DFT results

low-density a-InGaZnO4 model with ρ = 4.75 g·cm⁻³, O atom (bonded to 1 In, 1 Ga and 1 Zn at 1.88 to 2.06 Å), quenched structure 5, no defects / r²SCAN (remark: such values missed their lab check; a learned potential made the glass) / quadrupole coupling C_Q of ¹⁷O: 4.83 MHz / field-gradient asymmetry η: 0.63
amorphous mixed oxide of indium, gallium and zinc in the atomic proportions 2:2:1, O atom (bonded to 2 In and 1 Zn; 2.12 Å from the defect) at interstitial H (charge +1; as a hydroxyl; nearest metals Ga at 2.5 Å, Zn at 2.6 Å, In at 2.8 Å, In at 2.8 Å and In at 3.0 Å) / HSE06 on r2SCAN geometries (remark: such values missed their lab check; a learned potential made the glass) / quadrupole coupling C_Q of ¹⁷O: 4.72 MHz
amorphous mixed oxide of indium, gallium and zinc in the atomic proportions 2:1:3, O atom (bonded to 1 In and 3 Zn at 1.94 to 2.12 Å), quenched structure 1, no defects / LAK on r2SCAN geometries (remark: such values missed their lab check; a learned potential made the glass) / quadrupole coupling C_Q of ¹⁷O: 3.69 MHz
amorphous In-Ga-Zn oxide (In:Ga:Zn = 2:1:1), O atom (bonded to 1 In and 2 Ga; 3.28 Å from the defect) at an O vacancy holding one H (charge +1; as H on metal; the missing O was bonded to 2 Ga and 1 Zn; nearest metals Ga at 1.9 Å, Zn at 1.9 Å, Ga at 2.4 Å, Ga at 2.4 Å and Ga at 3.4 Å) / r²SCAN (remark: such values missed their lab check; a learned potential made the glass) / quadrupole coupling C_Q of ¹⁷O: 3.96 MHz / field-gradient asymmetry η: 0.66
non-crystalline In2O3, O atom (bonded to 3 In; 3.09 Å from the defect) at an O vacancy holding one H (charge +1; as H on metal; the missing O was bonded to 4 In; nearest metals In at 2.0 Å, In at 2.5 Å, In at 2.6 Å, In at 3.0 Å and In at 3.7 Å) / HSE06 on r2SCAN geometries (remark: such values missed their lab check; a learned potential made the glass) / quadrupole coupling C_Q of ¹⁷O: 4.97 MHz
amorphous Ga-Zn-O with Ga:Zn = 1:1, O atom (bonded to 2 Ga and 1 Zn; 2.66 Å from the defect) at an O vacancy holding two H (charge +2; as one H on metal and a hydroxyl; the missing O was bonded to 2 Ga and 2 Zn; nearest metals Ga at 1.8 Å, Zn at 2.6 Å, Zn at 2.9 Å, Ga at 3.0 Å and Zn at 3.1 Å) / LAK on r2SCAN geometries (remark: such values missed their lab check; a learned potential made the glass) / quadrupole coupling C_Q of ¹⁷O: 5.78 MHz
amorphous mixed oxide of indium, gallium and zinc in the atomic proportions 3:2:1, O atom (bonded to 1 In, 1 Ga and 1 Zn; 3.95 Å from the defect) at interstitial H (charge +1; as a hydroxyl; nearest metals Ga at 2.4 Å, Ga at 2.7 Å, In at 2.8 Å, Ga at 3.1 Å and Ga at 3.4 Å) / LAK on r2SCAN geometries (remark: such values missed their lab check; a learned potential made the glass) / quadrupole coupling C_Q of ¹⁷O: 4.57 MHz
non-crystalline Ga2O3, O atom (bonded to 3 Ga; 2.65 Å from the defect) at interstitial H (charge -1; as H on metal; nearest metals Ga at 1.6 Å, Ga at 2.0 Å, Ga at 2.7 Å, Ga at 2.8 Å and Ga at 3.2 Å) / r²SCAN (remark: such values missed their lab check; a learned potential made the glass; usually not the lowest form at this charge) / quadrupole coupling C_Q of ¹⁷O: 5.37 MHz / field-gradient asymmetry η: 0.12